According to DFT (PBEsol), In₃Ni₂ (space group P3̄m1) (+2% equibiaxial strain in (0001)) (remark: doubtful) has an energy relative to the unstrained cell of 8.846 meV/atom.
At the rev-vdW-DF2 level, BInN₂ (space group P6̄m2) shows a volume of 16.9 Å³ per atom.
Experiment gives SiC (3C, F-43m) a formation enthalpy of -62.7 kJ/mol (298 K). According to PET-MAD-S 1.6 (machine-learned potential), 24R-silicon carbide has a formation energy of -0.34 eV per atom.
According to rev-vdW-DF2, a sheet of BiSbS3 has a calculated band gap of 0.85 eV.
According to DFT (PBEsol), Nb₂S₅ (space group Pmmn) has a lowest optical phonon at the zone centre (negative if imaginary) of -46.65 cm⁻¹.
At the DFT (PBEsol) level, AgF₆MnRb₂ (space group Fm3̄m) shows a lattice constant a of 8.575 Å, a density of 4.716 g/cm³, a mean distance to the nearest neighbour of 2.201 Å, a shortest distance from Rb to its first shell of neighbours of 3.039 Å and a longest distance from Rb to its first shell of neighbours of 3.039 Å.
Measurements on CuInSe2 (chalcopyrite, I-42d) find a density of 5.77 g/cm³. At the DFT (PBE) level, copper indium diselenide (CuInSe₂) (space group R3m) shows a lattice constant a of 4.157 Å, a lattice constant c of 20.40 Å, a density of 5.489 g/cm³, a mean distance to the nearest neighbour of 2.502 Å, a shortest distance from Cu to its first shell of neighbours of 2.435 Å and a longest distance from Cu to its first shell of neighbours of 2.568 Å.
According to r²SCAN+D3(BJ), GaInSSe (space group Cm) has a hole mass (harmonic mean over directions) of 0.350 m_e.
In the lab, unstrained Al2S3 (P61) shows a band gap of 4.1 eV. According to GW (G0W0 from PBE), aluminium sulfide (Al₂S₃) (space group Cc) (-4.5% equibiaxial strain in (001)) has a calculated smallest direct gap of 4.146 eV.
At the MACE-MPA-0 (machine-learned potential) level, C₂SiTi (space group P6₃mc) shows a lowest optical phonon at the zone centre (negative if imaginary) of 115.9 cm⁻¹.
At the r2SCAN meta-GGA level, FeHfO₆Sr₂ (space group Fm3̄m) (+1.6% equibiaxial strain in (001)) (remark: doubtful) shows a magnetic moment of 0.40 μB per atom.
At the DFT-LDA level, AsGaInP (space group P3m1) shows a lowest optical phonon at the zone centre (negative if imaginary) of 53.44 cm⁻¹.